Simulation summary

Crystal & Symmetry & Theory & Surface energy [J/m2] \\
\hline
Hf3CN(012) surface & No. 70 & r2SCAN meta-GGA & 2.3 \\